crystal  space group  case  functional  remark  result
SrGeF  R-3m  -  PET-MAD-S 1.6 (machine-learned potential)  without LO-TO splitting  highest optical phonon frequency at Γ 285 cm-1
yttrium vanadate  Cmcm  Pb replacing Y (Pb_{Y}), site fraction 1/6  DFT (PBEsol)  -  net spin magnetisation per cell 1 μ_B; max. atomic spin moment ms 0.178 μ_B
Ti2HfO6  Cm  -  HSE06 hybrid DFT  -  calculated widest DOS gap near the Fermi level EF 4.033 eV; calculated energy gap between occupied and unoccupied states 4.033 eV
MnZr2Hf6  P-62m  Y replacing Zr (Y_{Zr}), site fraction 1/6  HSE06 hybrid DFT  doubtful: it includes the strain energy of another functional's geometry  substitutional energy 0.62 eV